Simulation summary

- Zr6SnBi2 in P-62m: r²SCAN number of electrons in occupied 6s states per Bi atom 1.6, centre of gravity of the occupied Bi 6s states with respect to the Fermi energy -12.04 eV, number of electrons in occupied 6p states per Bi atom 3.6, centre of gravity of the occupied Bi 6p states with respect to the Fermi energy -3.78 eV
- Na2Ni2TiS4 in C2/m, No. 12: r²SCAN number of electrons in occupied 3d states per Ni atom 8.7, centre of gravity of the occupied Ni 3d states with respect to the Fermi energy -2.11 eV, number of electrons in occupied 3d states per Ti atom 2.7, centre of gravity of the occupied Ti 3d states with respect to the Fermi energy -3.14 eV, number of electrons in occupied 3p states per S atom 4.9, centre of gravity of the occupied S 3p states with respect to the Fermi energy -4.16 eV
- SrHgSiS4 in Ama2, No. 40: r²SCAN+rVV10 number of electrons in occupied 5d states per Hg atom 9.9, centroid of the occupied Hg 5d PDOS (E_VBM = 0) -6.36 eV, number of electrons in occupied 3p states per Si atom 2.2, number of electrons in occupied 3p states per S atom 4.9, centroid of the occupied S 3p PDOS (E_VBM = 0) -2.43 eV
- Zn2FeSbO6 in P21/m, No. 11: r²SCAN+U number of electrons in occupied 5p states per Sb atom 1.1, centroid of the occupied Sb 5p PDOS (E_VBM = 0) -5.25 eV, number of electrons in occupied 2p states per O atom 5.2, centroid of the occupied O 2p PDOS (E_VBM = 0) -2.84 eV
- Gd2SnI2 in P-3m1, No. 164: r²SCAN+rVV10 number of electrons in occupied 5p states per Sn atom 3.2, centroid of the occupied Sn 5p PDOS (E_VBM = 0) -1.25 eV, number of electrons in occupied 5p states per I atom 5.3, centroid of the occupied I 5p PDOS (E_VBM = 0) -3.84 eV
- Rh3PdGa4 in Pmmm, No. 47: r²SCAN number of electrons in occupied 4p states per Ga atom 2.1, centre of gravity of the occupied Ga 4p states with respect to the Fermi energy -4.79 eV
- C5H9Cl5MoNO2 in P21, No. 4: r²SCAN+rVV10 number of electrons in occupied 2p states per N atom 3.6, centroid of the occupied N 2p PDOS (E_VBM = 0) -8.14 eV, number of electrons in occupied 1s states per H atom 0.6, centroid of the occupied H 1s PDOS (E_VBM = 0) -6.24 eV, number of electrons in occupied 4d states per Mo atom 3.9, centroid of the occupied Mo 4d PDOS (E_VBM = 0) -4.27 eV
- V6Mo5Rh in Immm, No. 71: r²SCAN number of electrons in occupied 3d states per V atom 3.8, centre of gravity of the occupied V 3d states with respect to the Fermi energy -1.89 eV, number of electrons in occupied 4d states per Mo atom 5.4, centre of gravity of the occupied Mo 4d states with respect to the Fermi energy -2.33 eV, number of electrons in occupied 4d states per Rh atom 8.2, centre of gravity of the occupied Rh 4d states with respect to the Fermi energy -3.53 eV